{"formula": "O at the Al Σ3 (111)[1-10] symmetric tilt GB (fcc)", "case": "one solute atom per 0.83 nm²", "xc": "RPBE", "remark": "the same calculation in r2SCAN missed its lab check", "minimum segregation energy over all sites, relative to an interstitial site in bulk Al (negative if bound) [eV]": -0.01}